{"compound": "CaMgO₈Pt₆", "space_group": "Pm-3", "system": "(110) in-plane biaxial strain of +3%", "method": "GGA-PBE", "remark": "doubtful", "density of states N(E) averaged over approximately EF ± 0.4 eV [states/eV per atom]": 0.242}
{"compound": "O₉Pb₃TiZr₂", "space_group": "Amm2", "system": "(001) in-plane biaxial strain of -1%", "method": "GGA-PBE", "V/N [Å^3/atom]": 14}
{"compound": "MnRbSb", "space_group": "P4/nmm", "method": "r²SCAN", "calculated band gap [eV]": 1.2}
{"compound": "ZrGe3Si2N8", "space_group": "Pm", "method": "MACE-MPA-0 (machine-learned potential)", "GH [GPa]": 58.16, "Hill-averaged Young's modulus [GPa]": 155.9, "ν_VRH": 0.341, "polycrystalline P-wave velocity [km s⁻¹]": 7.362, "polycrystalline transverse sound velocity [km s⁻¹]": 3.620, "θD^el [K]": 517.9}